[optB88-vdW//rev-vdW-DF2] dissociation of adsorbed SiHCl3 into SiCl3* and H* on the Co/Si-terminated (100) surface of CoSi at a Cp precoverage of 1.9 nm⁻², supercell area of 1.56 nm² (remark: the same calculation in rev-vdW-DF2 missed its lab check on clean surfaces' barriers; any barrier to entering the layer is left out): TS energy vs. gas-phase reactant = -0.25 eV